Compound  Space group  System  Functional  Result  measured
monoclinic sodium hydroxide  P2$_{1}$/m  point defect Ba$_{\mathrm{Na}}$, 6.25% Ba doping  DFT (r2SCAN)  calculated width of the largest electronic gap close to E$_{F}$ 3.073 eV; calculated energy of the lowest unoccupied state relative to the highest occupied state 0.000 eV  -
monoclinic Sc$_{4}$AlN$_{5}$  C2/m  neutral point defect V$_{\mathrm{N}}$ (next to 2 Al and 4 Sc), 30 atoms/cell  TPSS  calculated width of the largest electronic gap close to E$_{F}$ 0.524 eV; calculated energy of the lowest unoccupied state relative to the highest occupied state 0.000 eV  -
orthorhombic C (carbon)  Fmmm  -  PBE0  calculated width of the largest electronic gap close to E$_{F}$ 0.600 eV; calculated energy of the lowest unoccupied state relative to the highest occupied state 0.600 eV  C (diamond, Fd-3m): band gap = 5.4 eV (298 K)
cubic Na$_{3}$BiSe$_{4}$  I-43m  point defect Sb$_{\mathrm{Bi}}$, substituted fraction x = 1/4  DFT (r2SCAN)  calculated width of the largest electronic gap close to E$_{F}$ 1.291 eV; calculated energy of the lowest unoccupied state relative to the highest occupied state 0.445 eV  -
monoclinic Ga$_{2}$Al$_{2}$SiO$_{8}$  C2/m  neutral point defect V$_{\mathrm{O}}$ (next to 1 Ga and 2 Si), 26 atoms/cell  DFT (PBEsol)  calculated width of the largest electronic gap close to E$_{F}$ 2.670 eV; calculated energy of the lowest unoccupied state relative to the highest occupied state 2.670 eV  -
trigonal GeBi$_{2}$Sb$_{2}$Te$_{7}$  P3m1  point defect P$_{\mathrm{Te}}$ (site 6 of 7), 4.76% P doping  vdW-DF2  calculated width of the largest electronic gap close to E$_{F}$ 0.487 eV; calculated energy of the lowest unoccupied state relative to the highest occupied state 0.000 eV  -
Ge5Si7  Cm  -  DFT (PBE)  calculated width of the largest electronic gap close to E$_{F}$ 0.526 eV; calculated energy of the lowest unoccupied state relative to the highest occupied state 0.526 eV  -
WO3  P-421m  -  HSE06@PBE  calculated width of the largest electronic gap close to E$_{F}$ 2.759 eV; calculated energy of the lowest unoccupied state relative to the highest occupied state 2.759 eV  WO3 (phase not stated): band gap = 2.8 eV (orthorhombic)
LaBi2FeO6  R3  -  B3LYP  calculated width of the largest electronic gap close to E$_{F}$ 3.401 eV; calculated energy of the lowest unoccupied state relative to the highest occupied state 3.401 eV; maximum atom-resolved spin moment 3.934 Bohr magnetons  -
ScSbSeTe2  -  neutral Te vacancy (next to 3 Sc) in a sheet, 35-atom cell  optB88-vdW  calculated width of the largest electronic gap close to E$_{F}$ 1.009 eV; calculated energy of the lowest unoccupied state relative to the highest occupied state 0.000 eV  -
MgI$_{2}$ (magnesium iodide)  -  point defect Zn$_{\mathrm{Mg}}$ in a sheet, substituted fraction x = 1/12  HSE06+D3(BJ)  calculated width of the largest electronic gap close to E$_{F}$ 3.858 eV; calculated energy of the lowest unoccupied state relative to the highest occupied state 3.858 eV  -
orthorhombic Al$_{4}$As$_{3}$Sb  Amm2  point defect Ge$_{\mathrm{Sb}}$, 25% Ge doping  DFT (r2SCAN)  calculated width of the largest electronic gap close to E$_{F}$ 0.893 eV; calculated energy of the lowest unoccupied state relative to the highest occupied state 0.000 eV  -